Simulation summary

We ran a mean-field microkinetic model on r2SCAN+rVV10//rev-vdW-DF2 (worse than guessing on published processes) on W-on-W(110) thermal ALD, Cp2WH2 pulse then CH$_{3}$OH pulse (doses: 10 Pa for 2 s then 100 Pa for 10 s, with 5 s purges) (remark: this model missed its lab check; the precursor already loosens a ligand as it lands; the model has no sink for the precursor's carbon, so any that stays limits growth; no growth of W, with solid C favoured; that may be false, as this functional puts deposition too far uphill) and found that its net W growth per cycle (100 °C) is 0.00 atoms/nm², its net W growth per cycle (200 °C) is 0.00 atoms/nm², its net W growth per cycle (300 °C) is 0.00 atoms/nm² and its net W growth per cycle (400 °C) is 0.00 atoms/nm².